Within DFT (r2SCAN), NiZrGe(001) (space group #62) (10.9-Å-thick slab) is found to have a work function of 3.4 eV.
Al substituting for Ni (14-fold site) in Ni2Ge (space group P63/mmc) (8.33% Al) was studied in DFT (r2SCAN), where its lattice constant a equals 4.019 Å, its lattice constant c equals 5.030 Å, its mean distance from the doped site to its 14 nearest neighbours equals 2.630 Å and its change in volume per atom equals 1.948 %.
Within DFT (r2SCAN), Ir2Ni5Pt7Ag2 (space group I-42m) (remark: doubtful) is found to have a density of states within about 0.4 eV of the Fermi level of 0.994 states/eV per atom, a largest spin moment on one atom of 0.996 μB and an energy of mixing from IrNi6Ag and IrPt6Ag in the P4/mmm structure of -37.39 meV/atom.
Aluminum-site sodium in purple plague (Al2Au) (space group #225) (1 out of 32) was studied in DFT (r2SCAN) (remark: doubtful), where its density of states within about 0.4 eV of the Fermi level equals 0.332 states/eV per atom.
Within DFT (r2SCAN), InAgTi (space group #12) is found to have a shortest distance between two atoms of 2.782 Å.
Titanium-site ruthenium (site 1 of 2) in hexagonal TiBaO3 (space group #194) (1 out of 6) was studied in WC, where its theoretical widest gap near the Fermi level equals 0.356 eV and its theoretical gap between filled and empty levels equals 0.000 eV. As measured, TiBaO3 (P4mm) has a band gap of 3.3 eV (n-type).
Within PET-OMat-S (machine-learned potential), antimony-site silicon (site 2 of 3) in Y6Sb5Se (space group #12) (1 out of 15) is found to have a substitution energy of 0.9 eV.
Within DFT (LDA), NbTaSe8 (space group #89) is found to have a density of states within about 0.4 eV of the Fermi level of 0.276 states/eV per atom.